Calculated properties

a mean-field microkinetic model on RPBE//rev-vdW-DF2 (worse than guessing on published processes) gives thermal ALD of ScSi on Sc/Si-terminated ScSi(010) (axes c < a < b) from Sc(Me-amd)Cp2, then SiCl4, then H2 (doses: 10 Pa for 2 s then 100 Pa for 10 s then 100 Pa for 10 s, with 5 s purges, Me-amd: N,N'-dimethylacetamidinate) (remark: this model missed its lab check; the model has no silicide that is richer in Si; the precursor already loosens a ligand as it lands; the model has no sink for the precursor's carbon, so any that stays limits growth; some by-products' volatility is assumed; saturation is unsure, as dense layers rebuild the surface; no growth of ScSi; that may be false, as this functional puts deposition too far uphill) a net growth per cycle of scandium at a deposition temperature of 200 °C of 0.00 atoms/nm², a net growth per cycle of scandium at a deposition temperature of 300 °C of 0.00 atoms/nm² and a net growth per cycle of scandium at a deposition temperature of 400 °C of 0.00 atoms/nm².